Calculations on Zn$_3$Rh$_6$Gd (P6/mmm) with DFT-r2SCAN yield a formation energy per atom of -0.26 eV per atom.
With DFT-r2SCAN, we obtain for Au$_3$Rb$_4$Sb$_2$ (P$\bar{3}$m1) a formation energy per atom of -0.46 eV per atom.
Calculations on Be3MnN3 (Cmcm) with DFT-r2SCAN yield a mass density of 3.89 g/cm^3, a signed distance to the hull of all other phases (positive above) of 95 meV/atom and an atomization energy per atom of 5.08 eV per atom.
With DFT-r2SCAN, we obtain for K$_2$GeTeO$_6$ (R3) a net magnetic moment μ of 0.00 μB per atom.